Computed values

formula  symmetry  theory  remark  result
Zn4CdS4Se  #119  Stillinger-Weber (force field)  -  C44 33.18 GPa; ν_VRH 0.322; speed of sound (longitudinal, polycrystalline) 5.159 km s⁻¹; isotropic aggregate V_S 2.642 km s⁻¹; θ_D from the mean sound velocity 317.4 K
VTi3C2P2  #156  PET-MAD-S 1.6 (machine-learned potential)  -  C44 182.4 GPa; ν_VRH 0.208; speed of sound (longitudinal, polycrystalline) 8.764 km s⁻¹; isotropic aggregate V_S 5.321 km s⁻¹; θ_D from the mean sound velocity 762.0 K
Ru2LaSb2  #139  MACE-MPA-0 (machine-learned potential)  -  C44 30.74 GPa; ν_VRH 0.341; speed of sound (longitudinal, polycrystalline) 4.056 km s⁻¹; isotropic aggregate V_S 1.995 km s⁻¹; θ_D from the mean sound velocity 238.4 K
GaRhLa  #189  PET-MAD-S 1.6 (machine-learned potential)  -  C44 39.48 GPa; ν_VRH 0.341; speed of sound (longitudinal, polycrystalline) 3.334 km s⁻¹; isotropic aggregate V_S 1.639 km s⁻¹; θ_D from the mean sound velocity 200.0 K
HfAgCu  P4/mmm  MACE-MPA-0 (machine-learned potential)  -  C44 48.58 GPa; ν_VRH 0.373
NaYSSe  R3m  MACE-MPA-0 (machine-learned potential)  -  C44 17.62 GPa; ν_VRH 0.236; speed of sound (longitudinal, polycrystalline) 4.322 km s⁻¹; isotropic aggregate V_S 2.540 km s⁻¹; θ_D from the mean sound velocity 287.8 K
Sn2Si4CGe5  R3  MACE-MPA-0 (machine-learned potential)  -  C44 22.46 GPa; ν_VRH 0.299; empirically estimated Vickers hardness 3.774 GPa
AlLaS3  #167  PBEsol  doubtful: the cell is unstable against strain in DFT  C44 9.39 GPa; ν_VRH 0.409; speed of sound (longitudinal, polycrystalline) 5.041 km s⁻¹; isotropic aggregate V_S 1.977 km s⁻¹; θ_D from the mean sound velocity 246.1 K
InAu6Sb  #187  MACE-MPA-0 (machine-learned potential)  -  C44 8.79 GPa; largest normal-mode wavenumber at the simulation cell's Brillouin-zone center 114.2 cm^-1; ν_VRH 0.470; speed of sound (longitudinal, polycrystalline) 2.675 km s⁻¹; isotropic aggregate V_S 0.641 km s⁻¹; θ_D from the mean sound velocity 80.86 K
SnNiLa3  #194  MACE-MPA-0 (machine-learned potential)  -  C44 24.09 GPa; ν_VRH 0.280; speed of sound (longitudinal, polycrystalline) 2.758 km s⁻¹; isotropic aggregate V_S 1.524 km s⁻¹; θ_D from the mean sound velocity 166.1 K
HfBi2SrS6  #146  MACE-MPA-0 (machine-learned potential)  -  C44 19.61 GPa; largest normal-mode wavenumber at the simulation cell's Brillouin-zone center 305.2 cm^-1; ν_VRH 0.373; speed of sound (longitudinal, polycrystalline) 3.622 km s⁻¹; isotropic aggregate V_S 1.628 km s⁻¹; θ_D from the mean sound velocity 182.5 K
Ni2CoFe2Mn  #123  MACE-MPA-0 (machine-learned potential)  -  C44 114.3 GPa; ν_VRH 0.305; speed of sound (longitudinal, polycrystalline) 4.770 km s⁻¹; isotropic aggregate V_S 2.526 km s⁻¹; θ_D from the mean sound velocity 371.4 K